First-principles data

Compound, Space group, System, Theory, Remark, Result
Sr₂AuZn₄Al₃, "P-4m2, No. 115", "V_{Al}[0] defect (4-fold site), 40-atom cell", PBEsol, -, density of states within about 0.4 eV of the Fermi level 0.461 states/eV per atom
Au2Ag, I41/amd, -, r2SCAN, -, lattice constant a 4.153 Å; lattice constant c 24.25 Å
HfZr₂Cu, "P4/mmm, No. 123", "vanadium-for-Hf substitution, 1 in 8", HSE06, -, density of states within about 0.4 eV of the Fermi level 0.686 states/eV per atom
Mg₃RhAg₂, "P4/mmm, No. 123", "(1 0 1) facet, 9.1 Å film", WC, doubtful: it includes the strain energy of another functional's geometry, surface energy 1.37 J/m²
TaNb₂MoCo₈, "P3m1, No. 156", "Rh_{Co} defect (site 2 of 4), 1 in 24", PBEsol, doubtful, net spin moment of the cell 4.954 μB
Ag5Al, Cmmm, "(010) surface, 12.1 Å film", LDA, -, surface energy 1.30 J/m²
wolframite-type ScTaO4, P2/c, "Ce substituting for Sc, 1 in 4", PET-OMat-S (machine-learned potential), -, substitution energy 0.60 eV
Ti5Al2CN2, R-3m, "Bi substituting for Ti (next to 6 N), 1 in 20", PBEsol, -, substitution energy 9.70 eV